Relaxed structures from a DFT study of an O vacancy near the interface of SiO2 on the polar faces of GaN

They can include metastable forms and reference structures, such as a clean host or a free molecule. Learned potentials proposed many of the starting structures, and made any amorphous part.

A reaction's end (Ga79H8N75O73Si33), relaxed in r2SCAN:
268
Lattice="11.4786 0 0 -0.4415 11.4701 0 0.483 -0.349 25.1699" pbc="T T T"
N 2.294 8.872 0.426
N 8.455 7.228 0.509
N 4.592 11.14 0.589
N 9.376 4.206 0.688
N 6.249 4.906 0.736
N 3.223 5.758 0.703
N 0.112 6.501 0.709
N 5.411 8.039 0.673
N 1.881 0.484 0.84
N 1.006 3.492 0.837
N 10.703 9.587 0.815
N 7.715 10.382 0.829
N 10.309 1.213 0.895
N 7.195 1.949 0.885
N 4.111 2.748 0.956
Ga 4.071 9.373 1.207
Ga 3.716 0.908 1.342
Ga 8.014 5.456 1.27
Ga 1.876 7.081 1.258
Ga 10.25 7.759 1.252
Ga 7.195 8.577 1.326
Ga 1.02 10.113 1.318
Ga 6.755 0.14 1.385
Ga 8.972 2.455 1.435
Ga 2.761 4.019 1.425
Ga 11.116 4.76 1.36
Ga 4.998 6.229 1.364
Ga 0.558 1.729 1.496
Ga 5.882 3.21 1.522
Ga 9.447 10.914 1.488
N 1.896 7.064 3.233
N 10.245 7.795 3.235
N 4.093 9.338 3.2
N 6.755 0.144 3.34
N 3.679 0.911 3.316
N 11.14 4.742 3.312
N 8.059 5.514 3.255
N 4.991 6.277 3.303
N 7.191 8.561 3.275
N 1.016 10.088 3.272
N 0.578 1.7 3.41
N 8.949 2.458 3.382
N 5.875 3.211 3.431
N 2.767 3.999 3.353
N 9.412 10.868 3.405
Ga 3.219 5.791 3.936
Ga 0.116 6.543 3.895
Ga 8.504 7.279 3.938
Ga 5.415 8.072 3.919
Ga 2.351 8.833 3.912
Ga 10.73 9.561 3.94
Ga 4.546 11.099 3.948
Ga 1.91 0.399 3.953
Ga 10.283 1.189 4.022
Ga 7.194 1.921 4.022
Ga 4.088 2.702 3.988
Ga 1 3.497 3.989
Ga 9.372 4.254 3.971
Ga 6.316 5.015 3.983
Ga 7.636 10.338 3.981
N 1.895 0.397 5.898
N 4.09 2.713 5.929
N 1.003 3.485 5.914
N 9.37 4.247 5.921
N 6.31 5.014 5.929
N 3.239 5.78 5.877
N 0.125 6.539 5.862
N 8.503 7.286 5.9
N 5.433 8.069 5.888
N 2.362 8.836 5.864
N 10.729 9.572 5.886
N 7.642 10.342 5.937
N 4.555 11.104 5.904
N 10.283 1.176 5.96
N 7.185 1.929 5.96
Ga 3.662 0.911 6.525
Ga 0.588 1.692 6.548
Ga 2.765 4.008 6.538
Ga 11.148 4.748 6.525
Ga 1.909 7.048 6.482
Ga 10.269 7.804 6.533
Ga 1.012 10.08 6.524
Ga 6.755 0.142 6.585
Ga 8.953 2.453 6.575
Ga 5.864 3.227 6.569
Ga 8.059 5.517 6.602
Ga 4.993 6.29 6.565
Ga 7.194 8.564 6.577
Ga 4.118 9.332 6.563
Ga 9.418 10.846 6.574
N 1.932 7.045 8.406
N 6.76 0.146 8.541
N 3.655 0.921 8.455
N 0.608 1.694 8.486
N 8.952 2.437 8.513
N 5.857 3.23 8.519
N 2.75 4.028 8.471
N 11.141 4.73 8.463
N 5.009 6.292 8.527
N 10.26 7.801 8.485
N 7.209 8.573 8.545
N 4.136 9.337 8.537
N 1.007 10.061 8.469
N 9.443 10.842 8.534
N 8.044 5.507 8.569
Ga 0.165 6.53 8.991
Ga 1.904 0.374 9.1
Ga 10.324 1.186 9.125
Ga 4.051 2.725 9.075
Ga 1.004 3.486 9.146
Ga 2.339 8.801 9.092
Ga 4.526 11.167 9.148
Ga 7.181 1.947 9.161
Ga 9.386 4.216 9.152
Ga 6.27 4.992 9.245
Ga 3.231 5.792 9.15
Ga 8.514 7.289 9.203
Ga 5.467 8.049 9.206
Ga 10.754 9.548 9.194
Ga 7.675 10.361 9.199
N 0.23 6.53 10.862
N 1.904 0.304 11.006
N 10.377 1.201 11.043
N 3.979 2.762 10.962
N 2.382 8.791 11.034
N 7.16 1.951 11.11
N 0.967 3.504 11.126
N 9.373 4.192 11.1
N 3.255 5.82 11.069
N 7.73 10.396 11.147
N 4.476 11.211 11.133
N 8.509 7.272 11.191
N 5.488 8.086 11.237
N 10.798 9.468 11.228
N 6.22 4.965 11.263
Ga 4.119 9.386 11.453
Ga 11.133 4.84 11.587
Ga 10.353 7.601 11.647
Ga 6.748 0.172 11.739
Ga 0.691 1.646 11.702
Ga 8.974 2.385 11.726
Ga 5.725 3.108 11.713
Ga 1.908 7.023 11.746
Ga 9.548 10.89 11.746
Ga 3.549 1.086 11.807
Ga 2.75 4.057 11.761
Ga 8.027 5.442 11.779
Ga 1.113 10.049 11.783
Ga 4.926 6.298 11.944
Ga 7.277 8.64 11.897
O 2.061 1.542 13.123
O 10.673 6.006 13.078
O 4.984 2.112 13.223
H 2.773 4.197 13.286
H 1.715 7.043 13.271
O 10.655 -0.119 13.412
O 8.873 1.883 13.473
O 1.815 9.924 13.546
O 6.027 11.167 13.456
O 8.192 5.322 13.578
O 7.419 8.931 13.716
O 4.769 6.426 13.794
H 2.172 2.146 13.869
Si 9.629 5.552 14.246
Si 9.684 0.791 14.345
Si 6.956 10.301 14.441
Si 4.969 2.465 14.795
Si 2.329 9.44 14.947
O 6.086 3.628 14.967
O 10.12 4.2 14.974
O 8.192 11.197 15.021
O 3.237 8.146 15.064
Si 3.966 6.669 15.161
H 3.483 10.614 15.183
O 3.503 2.963 15.294
O 9.66 6.788 15.307
O 2.794 5.54 15.376
O 10.565 1.613 15.457
O 5.296 1.147 15.711
O 0.982 3.471 15.667
O 5.907 10.086 15.715
Si 10.882 3.136 15.915
Si 2.474 4.05 15.934
O 7.413 5.793 16.096
Si 4.714 11.072 16.092
O 1.426 9.666 16.228
Si 6.815 4.277 16.251
Si 8.556 6.913 16.465
O 4.838 6.738 16.563
O 8.17 8.486 16.666
O 7.919 3.224 16.764
O 10.43 9.918 16.872
O 5.66 4.403 17.389
O 10.381 3.287 17.475
O 2.635 4.092 17.52
Si 0.427 9.65 17.507
Si 8.954 9.642 17.505
O 4.145 10.82 17.556
O 7.992 10.924 17.73
Si 5.3 5.904 17.904
O 9.153 6.474 17.905
Si 8.865 3.158 18.087
O 0.525 8.215 18.267
O 0.886 10.845 18.512
O 6.63 6.404 18.733
O 8.608 1.78 18.882
Si 2.732 4.876 18.915
O 4.064 5.81 18.935
Si 7.972 0.305 19.044
O 9.344 9.188 19.019
Si 4.832 -0.137 19.096
O 8.414 4.343 19.109
O 1.447 5.836 19.13
Si 8.173 5.952 19.092
O 6.373 0.327 19.164
O 3.938 1.193 19.303
Si 0.985 7.326 19.559
O 2.836 3.684 19.981
O 4.005 10.075 20.048
Si 1.154 -0.121 20.062
O 2.271 8.057 20.206
O 1.604 1.413 20.316
Si 3.075 2.131 20.325
Si 9.401 10.095 20.372
O 8.091 11.038 20.379
O 10.646 11.121 20.448
O 8.623 6.604 20.488
O 11.24 7.152 20.622
Si 2.837 9.378 20.952
O 1.627 10.449 21.035
Si 9.793 7.363 21.315
O 9.501 8.949 21.486
O 3.936 2.222 21.681
O 5.339 0.062 22.319
O 3.225 8.932 22.462
Si 4.825 1.498 22.808
O 9.689 6.767 22.84
O 5.727 8.977 23.383
O 4.924 4.487 23.489
O 11.069 4.593 23.524
O 2.331 5.065 23.542
O 1.11 7.66 23.498
O 9.777 2.241 23.6
O 6.048 2.256 23.561
O 8.367 4.429 23.613
O 6.982 6.581 23.64
O 1.118 1.201 23.71
O 7.787 -0.235 23.775
O 4.283 6.927 23.785
Si 2.276 8.712 23.786
O 8.324 8.651 23.816
Ga 5.599 10.717 23.768
O 9.909 10.671 23.803
O 3.695 1.049 23.947
Ga 0.76 5.907 23.926
Si 8.535 7.067 23.943
O 1.639 10.217 23.858
Si 9.792 3.78 24.035
Ga 6.608 4.026 23.963
Ga 10.853 0.91 24.098
Si 3.781 5.4 24.078
Si 5.742 7.579 24.073
Si 8.444 10.187 24.231
Si 2.305 0.294 24.254
H 7.65 1.568 25.029
H 1.495 3.091 24.983
H 11.131 9.357 24.969
H 4.68 2.425 25.112

A reaction's end (Ga79H8N75O73Si33), relaxed in HSE06:
268
Lattice="11.4786 0 0 -0.4415 11.4701 0 0.483 -0.349 25.1699" pbc="T T T"
N 2.31 8.875 0.446
N 8.473 7.228 0.515
N 4.606 11.144 0.608
N 9.395 4.208 0.708
N 6.261 4.908 0.747
N 3.236 5.76 0.72
N 0.13 6.502 0.73
N 5.426 8.043 0.691
N 10.722 9.591 0.834
N 1.903 0.489 0.858
N 10.326 1.215 0.913
N 7.212 1.952 0.902
N 1.023 3.495 0.858
N 7.733 10.381 0.855
N 4.127 2.748 0.969
Ga 4.086 9.377 1.216
Ga 8.028 5.458 1.268
Ga 1.893 7.087 1.268
Ga 10.268 7.762 1.259
Ga 7.214 8.574 1.327
Ga 1.04 10.118 1.325
Ga 6.771 0.141 1.388
Ga 3.733 0.911 1.357
Ga 8.991 2.457 1.443
Ga 2.779 4.021 1.437
Ga 11.135 4.763 1.373
Ga 5.013 6.231 1.368
Ga 0.575 1.731 1.505
Ga 5.896 3.213 1.525
Ga 9.468 10.916 1.498
N 1.915 7.074 3.246
N 10.269 7.803 3.246
N 4.11 9.344 3.214
N 6.773 0.147 3.346
N 3.697 0.917 3.333
N 11.163 4.749 3.329
N 8.08 5.521 3.256
N 5.007 6.282 3.307
N 7.212 8.562 3.279
N 1.038 10.098 3.284
N 0.599 1.705 3.424
N 8.972 2.463 3.393
N 5.891 3.217 3.437
N 2.784 4.004 3.369
N 9.438 10.873 3.419
Ga 3.235 5.801 3.937
Ga 0.138 6.551 3.901
Ga 8.527 7.285 3.937
Ga 5.434 8.076 3.915
Ga 2.368 8.842 3.923
Ga 10.758 9.567 3.948
Ga 1.929 0.405 3.963
Ga 10.307 1.195 4.03
Ga 7.213 1.926 4.011
Ga 4.106 2.707 3.994
Ga 1.018 3.5 3.999
Ga 9.391 4.264 3.968
Ga 6.337 5.024 3.975
Ga 7.658 10.341 3.97
Ga 4.565 11.104 3.953
N 1.918 0.409 5.916
N 7.207 1.938 5.947
N 4.11 2.72 5.942
N 1.022 3.488 5.932
N 9.392 4.262 5.92
N 6.334 5.026 5.921
N 3.253 5.794 5.879
N 0.15 6.551 5.872
N 8.534 7.295 5.899
N 5.455 8.074 5.882
N 2.375 8.851 5.88
N 10.768 9.582 5.899
N 7.668 10.347 5.923
N 4.575 11.112 5.912
N 10.313 1.185 5.977
Ga 3.683 0.916 6.534
Ga 5.892 3.24 6.547
Ga 2.785 4.026 6.53
Ga 11.167 4.764 6.519
Ga 1.93 7.064 6.496
Ga 10.296 7.817 6.538
Ga 6.786 0.149 6.56
Ga 0.618 1.696 6.568
Ga 8.97 2.469 6.551
Ga 8.079 5.531 6.594
Ga 5.011 6.295 6.553
Ga 7.218 8.57 6.558
Ga 4.138 9.332 6.557
Ga 1.04 10.102 6.558
Ga 9.443 10.842 6.558
N 1.952 7.069 8.423
N 6.806 0.155 8.511
N 3.684 0.924 8.478
N 0.637 1.697 8.539
N 8.964 2.459 8.486
N 5.889 3.247 8.495
N 2.767 4.047 8.467
N 11.159 4.751 8.46
N 5.021 6.288 8.508
N 10.294 7.827 8.494
N 7.239 8.576 8.515
N 4.158 9.329 8.517
N 1.045 10.113 8.524
N 9.474 10.833 8.515
N 8.066 5.524 8.564
Ga 4.088 2.751 9.028
Ga 0.186 6.55 9.001
Ga 10.301 1.181 9.056
Ga 7.197 1.958 9.131
Ga 1.023 3.524 9.117
Ga 9.403 4.231 9.136
Ga 2.366 8.825 9.13
Ga 4.584 11.141 9.102
Ga 1.96 0.401 9.178
Ga 6.288 5.008 9.23
Ga 3.25 5.811 9.156
Ga 8.544 7.307 9.193
Ga 5.499 8.044 9.178
Ga 10.796 9.567 9.225
Ga 7.705 10.354 9.165
N 4.024 2.79 10.908
N 0.242 6.54 10.871
N 10.316 1.187 10.97
N 4.575 11.17 11.046
N 7.165 1.964 11.087
N 0.965 3.524 11.129
N 9.389 4.197 11.08
N 3.257 5.82 11.088
N 5.541 8.048 11.139
N 2.386 8.84 11.055
N 7.771 10.386 11.113
N 1.979 0.437 11.244
N 8.549 7.289 11.178
N 6.232 4.976 11.257
N 10.861 9.502 11.26
Ga 0.574 1.695 11.453
Ga 4.151 9.341 11.502
Ga 11.126 4.873 11.599
Ga 6.82 0.163 11.677
Ga 3.796 1.062 11.678
Ga 8.963 2.406 11.711
Ga 5.748 3.131 11.695
Ga 2.776 4.048 11.744
Ga 8.046 5.464 11.748
Ga 10.384 7.631 11.66
Ga 9.566 10.88 11.743
Ga 1.917 7.058 11.757
Ga 4.94 6.327 11.931
Ga 7.291 8.636 11.866
Ga 1.173 10.074 11.979
O 10.639 6.009 13.08
O 4.846 2.019 13.161
H 2.773 3.965 13.271
H 1.683 7.08 13.277
O 10.679 -0.059 13.375
O 8.869 1.869 13.438
O 4.435 9.395 13.365
H 5.101 10.186 13.446
O 6.109 11.216 13.429
O 8.165 5.298 13.536
H 4.807 8.549 13.695
O 7.4 8.977 13.685
O 1.821 10.091 13.695
O 4.704 6.672 13.78
Si 9.583 5.539 14.239
Si 9.694 0.808 14.332
Si 6.978 10.324 14.496
Si 4.835 2.305 14.784
O 5.994 3.453 14.955
O 10.062 4.185 14.956
O 8.229 11.203 15.021
Si 2.514 9.639 15.098
O 2.806 5.44 15.249
Si 3.843 6.698 15.179
O 2.994 8.07 15.189
O 3.408 2.875 15.276
O 9.566 6.763 15.296
O 10.551 1.625 15.442
O 5.071 0.945 15.6
O 5.842 10.081 15.645
O 0.912 3.502 15.673
Si 10.834 3.147 15.919
Si 2.431 4.002 15.896
O 7.334 5.702 16.049
Si 4.408 10.833 15.987
Si 6.72 4.181 16.215
O 1.385 9.75 16.261
Si 8.461 6.836 16.459
O 4.757 6.688 16.558
O 8.103 8.409 16.699
O 7.842 3.166 16.756
O 10.371 9.841 16.879
O 5.573 4.347 17.346
O 10.303 3.274 17.463
O 2.598 4.115 17.474
Si 0.394 9.636 17.497
Si 8.911 9.564 17.525
O 4.152 10.726 17.579
O 7.937 10.837 17.739
Si 5.234 5.845 17.883
O 9.075 6.364 17.877
Si 8.792 3.1 18.074
O 0.514 8.198 18.272
O 0.768 10.827 18.549
O 6.574 6.327 18.708
O 8.572 1.71 18.845
Si 2.683 4.834 18.9
O 4.026 5.749 18.944
Si 7.92 0.243 19.033
O 9.316 9.139 19.041
Si 4.805 -0.197 19.078
O 8.333 4.263 19.118
O 1.408 5.798 19.139
Si 8.109 5.871 19.082
O 6.334 0.295 19.204
O 3.894 1.128 19.298
Si 0.956 7.298 19.55
O 2.776 3.611 19.931
Si 1.099 -0.171 20.097
O 3.975 10.041 20.075
O 2.245 7.997 20.227
Si 3.047 2.072 20.312
O 1.581 1.35 20.372
Si 9.358 10.056 20.384
O 8.055 11 20.375
O 8.585 6.539 20.463
O 10.6 11.075 20.528
O 11.198 7.13 20.609
Si 2.807 9.331 20.949
O 1.578 10.375 21.041
Si 9.744 7.322 21.284
O 9.423 8.896 21.487
O 3.931 2.207 21.659
O 5.347 0.071 22.346
O 3.209 8.902 22.466
Si 4.821 1.509 22.799
O 9.654 6.743 22.82
O 5.729 8.983 23.412
O 4.939 4.515 23.498
O 9.796 2.249 23.627
O 6.035 2.276 23.557
O 8.378 4.429 23.648
O 11.075 4.607 23.552
O 2.346 5.077 23.565
O 1.104 7.672 23.551
O 6.983 6.584 23.66
O 7.8 -0.235 23.819
O 1.128 1.2 23.75
O 4.289 6.941 23.82
Si 2.285 8.712 23.799
Ga 5.612 10.726 23.777
O 9.918 10.665 23.84
Ga 0.775 5.912 23.94
Si 8.538 7.062 23.946
O 8.327 8.648 23.851
O 1.673 10.224 23.883
O 3.7 1.071 23.955
Ga 6.614 4.03 23.963
Ga 10.863 0.906 24.107
Si 9.806 3.786 24.055
Si 3.794 5.413 24.094
Si 5.751 7.585 24.092
Si 2.326 0.301 24.272
Si 8.455 10.182 24.258
H 7.672 1.569 25.048
H 1.511 3.09 25.006
H 11.149 9.362 24.989
H 4.69 2.415 25.125

A reaction's end (Ga79H8N75O73Si33), relaxed in HSE06:
268
Lattice="11.4786 0 0 -0.4415 11.4701 0 0.483 -0.349 25.1699" pbc="T T T"
N 2.293 8.85 0.442
N 8.458 7.21 0.485
N 4.58 11.112 0.613
N 9.369 4.187 0.704
N 3.216 5.733 0.716
N 0.112 6.48 0.721
N 5.406 8.007 0.685
N 6.24 4.881 0.755
N 10.694 9.562 0.83
N 7.703 10.349 0.84
N 1.869 0.452 0.862
N 10.295 1.193 0.917
N 7.18 1.923 0.913
N 0.996 3.465 0.861
N 4.093 2.721 0.988
Ga 4.063 9.343 1.22
Ga 8.004 5.442 1.262
Ga 1.872 7.058 1.27
Ga 10.242 7.733 1.254
Ga 7.191 8.541 1.316
Ga 1.012 10.081 1.326
Ga 6.742 0.108 1.395
Ga 3.7 0.879 1.361
Ga 8.957 2.435 1.445
Ga 2.748 3.997 1.446
Ga 11.11 4.738 1.368
Ga 4.986 6.202 1.377
Ga 0.546 1.699 1.512
Ga 5.864 3.185 1.537
Ga 9.435 10.887 1.492
N 10.222 7.758 3.242
N 4.065 9.3 3.219
N 3.649 0.874 3.339
N 11.118 4.709 3.323
N 8.03 5.484 3.255
N 4.959 6.241 3.315
N 1.873 7.027 3.25
N 7.163 8.52 3.27
N 0.993 10.052 3.284
N 6.722 0.105 3.351
N 0.554 1.662 3.429
N 8.92 2.426 3.394
N 5.839 3.179 3.448
N 2.739 3.964 3.377
N 9.385 10.831 3.415
Ga 0.091 6.507 3.905
Ga 8.474 7.247 3.938
Ga 5.388 8.032 3.923
Ga 2.321 8.796 3.927
Ga 10.709 9.523 3.943
Ga 1.882 0.358 3.97
Ga 10.254 1.155 4.024
Ga 7.158 1.885 4.016
Ga 4.054 2.662 4.01
Ga 0.971 3.46 4.001
Ga 9.343 4.228 3.966
Ga 6.286 4.984 3.988
Ga 3.191 5.754 3.958
Ga 7.603 10.295 3.97
Ga 4.513 11.061 3.963
N 1.853 0.347 5.923
N 0.959 3.433 5.931
N 9.328 4.219 5.915
N 6.262 4.973 5.936
N 3.195 5.73 5.904
N 0.086 6.492 5.876
N 8.456 7.248 5.899
N 5.386 8.017 5.893
N 2.309 8.791 5.883
N 10.699 9.524 5.894
N 7.587 10.288 5.924
N 4.501 11.057 5.925
N 10.239 1.135 5.968
N 7.129 1.887 5.951
N 4.038 2.659 5.961
Ga 8.893 2.425 6.538
Ga 11.106 4.699 6.529
Ga 1.868 7.003 6.504
Ga 10.221 7.755 6.528
Ga 9.363 10.787 6.536
Ga 6.71 0.096 6.568
Ga 3.61 0.858 6.564
Ga 0.548 1.641 6.556
Ga 5.815 3.188 6.569
Ga 2.713 3.959 6.562
Ga 8.009 5.48 6.597
Ga 4.947 6.245 6.591
Ga 7.138 8.515 6.584
Ga 4.068 9.273 6.567
Ga 0.971 10.037 6.559
N 1.884 6.992 8.429
N 6.705 0.093 8.521
N 3.585 0.849 8.525
N 0.544 1.623 8.511
N 8.862 2.418 8.464
N 5.792 3.191 8.521
N 2.675 3.952 8.505
N 11.092 4.666 8.472
N 10.196 7.743 8.478
N 4.067 9.261 8.526
N 0.953 10.023 8.529
N 9.365 10.769 8.483
N 7.978 5.467 8.559
N 4.946 6.238 8.557
N 7.13 8.514 8.553
Ga 10.203 1.131 8.998
Ga 0.108 6.478 8.979
Ga 7.107 1.898 9.136
Ga 4.006 2.679 9.081
Ga 9.319 4.184 9.128
Ga 2.291 8.744 9.148
Ga 4.494 11.05 9.121
Ga 1.821 0.324 9.178
Ga 0.927 3.41 9.182
Ga 3.171 5.717 9.175
Ga 8.445 7.237 9.209
Ga 10.672 9.492 9.169
Ga 7.607 10.298 9.173
Ga 6.218 4.947 9.268
Ga 5.383 8.005 9.257
N 0.164 6.477 10.84
N 10.161 1.139 10.873
N 3.944 2.675 10.989
N 7.071 1.897 11.081
N 9.303 4.17 11.067
N 3.188 5.678 11.097
N 2.297 8.73 11.078
N 7.657 10.329 11.13
N 4.464 11.071 11.083
N 1.812 0.298 11.247
N 0.848 3.369 11.205
N 8.437 7.218 11.194
N 10.668 9.435 11.183
N 6.175 4.912 11.291
N 5.388 8.039 11.266
Ga 3.615 0.915 11.526
Ga 8.863 2.377 11.638
Ga 11.059 4.797 11.58
Ga 9.458 10.868 11.643
Ga 6.7 0.111 11.707
Ga 0.359 1.518 11.695
Ga 1.842 6.922 11.745
Ga 10.285 7.548 11.651
Ga 3.997 9.306 11.72
Ga 5.686 3.068 11.78
Ga 2.666 3.925 11.813
Ga 7.979 5.401 11.825
Ga 7.192 8.573 11.898
Ga 0.956 9.907 11.855
Ga 4.858 6.24 11.957
O 10.624 6.033 13.021
O 10.945 0.357 13.155
O 5.076 2.16 13.317
H 2.675 3.807 13.342
H 1.705 6.743 13.26
O 8.925 2.026 13.417
O 6.043 11.133 13.441
O 8.242 5.244 13.618
O 0.951 9.32 13.603
O 3.41 9.804 13.604
O 7.394 8.892 13.701
O 4.703 6.493 13.777
H 4.162 10.261 14.017
Si 9.808 0.955 14.217
Si 9.677 5.554 14.255
Si 7.063 10.315 14.395
O 8.465 11.138 14.64
Si 2.133 9.167 14.661
Si 5.151 2.522 14.892
O 10.342 4.263 14.942
O 6.087 3.854 14.95
O 2.834 7.815 15.127
Si 3.875 6.566 15.153
O 2.909 5.271 15.305
O 9.712 6.811 15.276
H 3.784 11.104 15.331
O 10.545 1.672 15.464
O 3.658 2.765 15.486
O 5.823 1.38 15.842
O 1.096 3.296 15.756
O 6.178 10.275 15.772
Si 10.977 3.166 15.94
Si 2.589 3.861 16.008
Si 5.418 -0.165 16.148
O 7.403 6.014 16.064
O 1.673 9.836 16.073
Si 6.868 4.471 16.214
Si 8.619 7.051 16.425
O 4.776 6.754 16.528
O 8.378 8.65 16.595
O 8.04 3.471 16.681
O 10.662 10.023 16.839
O 5.767 4.517 17.406
Si 0.7 9.737 17.38
O 10.451 3.386 17.472
Si 9.184 9.765 17.467
O 2.695 4.095 17.582
O 4.442 10.979 17.622
O 8.251 11.075 17.696
Si 5.334 6.006 17.883
O 9.179 6.59 17.866
Si 8.917 3.317 18.043
O 0.745 8.29 18.154
O 1.154 10.891 18.441
O 6.658 6.556 18.697
O 8.649 1.937 18.815
Si 2.818 4.928 18.942
O 4.127 5.888 18.938
Si 8.172 0.415 19.024
O 9.511 9.268 18.976
O 8.453 4.48 19.082
Si 8.195 6.086 19.052
Si 5.056 -0.082 19.176
O 1.538 5.897 19.151
O 6.601 0.34 19.293
O 4.178 1.256 19.43
Si 1.087 7.414 19.499
Si 1.376 -0.057 19.971
O 3.004 3.766 20.032
O 4.188 10.087 20.071
O 1.751 1.499 20.198
O 2.338 8.152 20.202
O 8.809 -0.274 20.345
Si 3.218 2.201 20.344
Si 9.603 10.171 20.325
O 8.661 6.739 20.441
O 10.889 11.131 20.374
O 11.293 7.257 20.524
Si 2.975 9.438 20.949
O 1.849 10.593 21.012
Si 9.86 7.449 21.263
O 9.614 9.039 21.46
O 3.938 2.268 21.781
O 5.357 0.082 22.359
O 3.264 8.953 22.477
O 9.708 6.809 22.779
Si 4.826 1.5 22.865
O 5.738 8.965 23.419
O 4.948 4.51 23.495
O 11.056 4.61 23.548
O 1.154 7.633 23.496
O 9.789 2.245 23.614
O 6.034 2.255 23.641
O 8.372 4.436 23.636
O 2.343 5.036 23.562
O 6.993 6.582 23.634
O 7.783 -0.243 23.814
O 1.12 1.181 23.751
O 4.278 6.923 23.808
O 8.337 8.648 23.797
Si 2.303 8.698 23.782
Ga 5.599 10.703 23.791
O 9.906 10.666 23.846
Ga 0.781 5.892 23.934
Si 8.554 7.063 23.901
O 1.64 10.191 23.872
O 3.699 1.009 23.991
Ga 6.613 4.023 23.983
Ga 10.85 0.904 24.116
Si 9.794 3.779 24.051
Si 3.788 5.389 24.09
Si 5.746 7.559 24.085
Si 8.441 10.172 24.244
Si 2.303 0.264 24.276
H 1.491 3.055 25.01
H 11.124 9.338 24.985
H 7.626 1.542 25.059
H 4.667 2.396 25.146
